First-principles data

amorphous phase of In-Ga-Zn-O with 1:2:1 cation stoichiometry, Ga atom (bonded to 4 O at 1.84 to 1.98 Å), defect-free, quenched sample 5 by HSE06 on r²SCAN geometries (remark: such values missed their lab check; a learned potential made the glass) → quadrupole coupling C_Q of ⁷¹Ga 24.6 MHz
(111)-oriented silicon in which every top surface atom carries one H atom, etch step (*Si)SiI3 + I2(g) → *SiI + SiI4(g) (I2 breaking the last Si-Si back bond; once the site has reacted with 2 HI), 1.15 nm² cell by r²SCAN+rVV10 → zero-point correction to the adsorption energy before reaction 0.01 eV
MoCl5 adsorbed on Mo(110) precovered with 10.7 CO per nm², 1.12 nm² cell by RPBE//rev-vdW-DF2 (remark: the same calculation in rev-vdW-DF2 missed its lab check on clean surfaces; an adsorbed state may be short-lived; only a state on top of the layer, and a chemisorbed one may have been missed; it may split as it lands) → adsorption energy (negative if bound) 0.14 eV
isolated slab with 6 metal-atom layers built from bulk P42/nmc Hf0.5Zr0.5O2 in the (110) orientation, indexed on a 3.6 × 3.6 × 5.2 Å cell, Hf and Zr in alternate planes, with 1 × (3 O replaced by 2 N) on each face per 26 Å² cell by r²SCAN+rVV10 (remark: not checked against measurements; it may have no barrier to the lower form; only metastable; the k-mesh can miss a band edge) → electron affinity (from the bulk band edge, face with the higher vacuum level) 3.58 eV, electron affinity (from the bulk band edge, face with the lower vacuum level) 1.94 eV
wurtzite gallium nitride, Ni_i center, neutral by DFT (PBEsol) (remark: rough, as an atom is too loosely held to be harmonic) → stretching force constant between Ni and N (the 2 nearest N among the neighbors of Ni and of its starting site) 10.6 eV/Å², stretching force constant between Ni and Ga (the nearest Ga among the neighbors of Ni and of its starting site) 16.1 eV/Å², stretching force constant between Ni and N (the 3rd nearest N among the neighbors of Ni and of its starting site) 2.4 eV/Å², stretching force constant between Ni and Ga (the 2nd to 3rd nearest Ga among the neighbors of Ni and of its starting site) 6.3 eV/Å², stretching force constant between Ni and Ga (the 4th to 5th nearest Ga among the neighbors of Ni and of its starting site) 3.1 eV/Å²
amorphous phase of In-Ga-Zn-O with 1:4:1 cation stoichiometry, Zn atom (bonded to 4 O at 1.88 to 2.11 Å), defect-free, quenched sample 8 by r2SCAN meta-GGA (remark: such values missed their lab check; a learned potential made the glass; the sign means little, as η is near 1) → quadrupole coupling C_Q of ⁶⁷Zn 20.1 MHz, field-gradient asymmetry η 0.91
layered hexagonal GaN co-doped with 25 cat% Zn and 25 cat% Ge, held flat, stress-free, one quasi-random Ga24Zn12Ge12N48 cell by r²SCAN+rVV10 → mean Bader charge of Ga 1.70 e, mean Bader charge of Zn 1.15 e, mean Bader charge of Ge 2.08 e, mean Bader charge of N -1.66 e
4H-silicon carbide, (As_Si + O_C) complex, 4H polytype, charge +1, Cs symmetry by RPBE at r²SCAN's lattice → mean distance from O to 3 Si neighbours (for the defect's O) 1.822 Å